First-principles data

Crystal, Symmetry, System, Functional, Result
C12H4F4Cl2O2, P-1, at 2 GPa, r²SCAN+D3(BJ), maximum first-shell C–neighbour separation r_max 1.386 Å; volumetric strain -11.39 %
triclinic C20H16Br2, P-1, ε_biax = +1.5% in the (001) plane, HSE06+D3, maximum first-shell C–neighbour separation r_max 1.486 Å; relative change in the (001) interplanar spacing -1.406 %
monoclinic Si7C, Pm, external pressure of 5 GPa, DFT (r2SCAN), maximum first-shell C–neighbour separation r_max 2.054 Å; volumetric strain -4.155 %
C4H12Cl2PtS2, P21/c, at 1.5 GPa, HSE06+D3, maximum first-shell C–neighbour separation r_max 1.089 Å; volumetric strain -9.558 %